DFT results

formula; symmetry; system; theory; remark; result
heavily lead-doped 4H-SiC (P6_3mc) with 1.56% carbon-site substitution (7.6×10²⁰ cm⁻³); -; dopants: neutral and periodic, site: hexagonal, neighbors: 4 Si, lattice: undoped r2SCAN, site symmetry: 3m, SOC: off; LAK on r²SCAN geometries; "the same calculation in HSE06 missed its lab check; another form is close in energy, and other methods may prefer it; other states lie between the host-like edges"; calculated dopant-induced band-gap change ΔE_g between host-derived band edges 0.087 eV
amorphous indium gallium zinc oxide with an atomic ratio of In:Ga:Zn = 5:1:6; -; Ga atom (bonded to 5 O at 1.82 to 2.16 Å), defect-free, melt-quenched sample 6; r²SCAN with semicore states; "such values missed their lab check; a learned potential made the glass"; quadrupole interaction constant C_Q of the ⁷¹Ga nucleus 17.6 MHz
diffusion of the pair of substitutional S and a vacancy on Al sites along the Σ3 (112)[1-10] symmetric tilt grain boundary in L12 Al3Sc; -; -; RPBE; not checked against measurements; E_seg relative to the same defect in bulk Al3Sc (negative = bound) -1.50 eV
SiC; P6_3mc, No. 186; Ge substituting for Si at the C-core vacancy-type Frank partial dislocation, 4H polytype, b = 1/4[0001], ξ along ⟨11-20⟩, faulted (0001) plane, lowest-energy core among those searched, 12.3 Å line length per defect; r²SCAN; "this method missed its lab check in Si; the clean core has a lower form, which was corrected for; the core shifts or is rebuilt, so it depends on the defects' spacing"; "binding energy to the dislocation (positive = attractive) at a Fermi level 0.57 eV above the VBM 0.87 eV; binding energy to the dislocation (positive = attractive) at a Fermi level 1.74 eV above the VBM 0.57 eV"
Ta; P4_2/mnm, No. 136; interstitial Zn (Zn_{i}) diffusion; optB86b-vdW on r²SCAN geometries; not checked against measurements; formation energy of the highest transition state for Zn migration, referenced to bulk Zn 3.65 eV
tetragonal (P42/nmc) Hf0.5Zr0.5O2 with Ba on 6.25% of the cation sites and Nb on 12.5% of the cation sites; -; stress-free, one quasi-random Hf13Zr13Nb4Ba2O64 cell; LDA; "the same calculation in r2SCAN+rVV10 missed its lab check; the tetragonal cell is distorted, and is tetragonal only on average; the cell is held, and may deform if free"; "ε_r^S (static, mean) 32.3; lowest principal static dielectric constant at constant strain 20.2; middle principal static relative permittivity at fixed strain 34.7; highest principal component of the static clamped-strain permittivity 42.1"
OH-terminated α-Al2O3(1-102) with terminal and bridging OH densities of 4.1 and 4.1 nm⁻², respectively; -; "C atom (in C2H5S; bonded to 3 H and C) of reacted EtSH (split into C2H5S (on Al) and H (on O)), adsorbed at an areal density of 0.82/nm²"; PBEsol ΔSCF on r²SCAN+rVV10 geometries; "its lab check passed, but had no case like this; other products may be lower"; C 1s binding energy (referenced to the vacuum level of the adsorbate-free surface, calibrated to one measured line) 289.76 eV
loss of CH3 from adsorbed Al(CH3)3, giving Al(CH3)2* and CH3*, on Al-terminated RuAl(100) already carrying 11.2 CO per nm²; -; slab area 1.07 × 10⁻¹⁴ cm² per cell; harmonic transition-state theory on rev-vdW-DF2; "this method missed its lab check on clean surfaces' barriers; the layer rearranges into a higher form than its reference, and a lower one may exist; an adsorbed state may be short-lived; the surface itself rearranges; the path may rise further; only an estimate, as no saddle converged"; log10 of the reverse rate coefficient in s⁻¹ per surface site at 300 °C, for unit coverages of the reacting species -7.7
Ru; Fm-3m; under a constant hydrostatic pressure of 4 GPa, in tension along [111], other stresses relaxed, stress and strain counted from the hydrostatic state; r²SCAN; past the first instability in r2SCAN; "enthalpy per atom at 20% tensile strain relative to zero strain 630.2 meV per atom; enthalpy per atom at 22.5% tensile strain relative to zero strain 738.8 meV per atom; enthalpy per atom at 25% tensile strain relative to zero strain 844.1 meV per atom"
reaction Hf(CH3)2(Cp)* → Hf(CH3)2* + (Cp)* on Hf/N-terminated HfN(100); -; -; r²SCAN+rVV10//rev-vdW-DF2; this method puts whole depositions too far uphill; ΔE of reaction with adsorbates at infinite separation 0.49 eV
oxygen vacancy with added NH near the interface of monoclinic HfO2(001) on amorphous SiO2; -; d = 0.7 Å from interface 1 into m-HfO2; r²SCAN; "one site in one model; the same calculation in HSE06 missed its lab check"; Fermi level above the monoclinic HfO2 VBM at which charge states +2 and 0 have equal formation energy 1.37 eV
polar orthorhombic (Pca21) ZrO2 with Ca on 6.25% of the cation sites and W on 6.25% of the cation sites; -; stress-free, one quasi-random Zr28Ca2W2O64 cell, uniform polarization reversal with the polar and spacer layers swapping roles; r²SCAN+rVV10; -; "average relative displacement of anions and cations on polarization reversal 0.568 Å; effective charge of an anion over its travel -1.98 e"
gas-phase addition of BCl3 onto Nb((CH3)3CN)(N(CH3)2)3, yielding the adduct Nb(BCl2NC(CH3)3)(N(CH3)2)3Cl; -; -; ωB97M-V//ωB97X-D3(BJ); not checked against measurements; enthalpy of the singlet transition state for step 2 of 2 relative to the separated reactants at 298 K -98.9 kJ/mol
rock-salt BaO with 4 Ca for Ba in 16 formula units; -; one quasi-random cell, stress-free, space group P1, pseudocubic axes a ≤ b ≤ c; PBEsol on r²SCAN+rVV10 geometries; not checked against measurements; "average Born effective charge of O along the a axis -2.66 e; ⟨Z*_bb⟩ of O -2.64 e; site-averaged BEC of O along c -2.65 e"
reaction TiCpCl3* → TiCpCl2* + Cl* on Al-terminated γ-TiAl(110) precovered with 7.3 CH3 per nm²; -; slab area 1.37 × 10⁻¹⁴ cm² per cell; r²SCAN+rVV10//rev-vdW-DF2; "the same calculation in rev-vdW-DF2 missed its lab check on clean surfaces' barriers; the surface itself rearranges; the energy of spin polarization is rev-vdW-DF2's; counts from the reactant's rearranged layer; any barrier to entering the layer is left out; the slab's lower magnetic state isn't used"; E_a,app (from the gas-phase reactant) 0.26 eV
the aqueous cleavage of the Si-O bond of SiF3-OGa(OH)2(H2O) (a cluster model of a silicate of Ga) by OH⁻; -; 3 further explicit waters, etchant at 1 mol/L, associative path; ωB97M-V/SMD//B3LYP-D4; "this method missed its lab check; the change with temperature is unreliable; the vibrations don't confirm a saddle; the metal has fewer neighbors than in many solids, so may react far more easily than its film; the metal may hold too few waters; forms with a further bridge, which can be much lower, were left out"; "Gibbs free energy of activation ΔG‡ at 80 °C for the greatest climb from the reactants or any previously reached minimum 33.8 kJ/mol; common logarithm of the transition-state theory (TST) rate per bond per second in 1 molar etchant at 80 °C 7.9"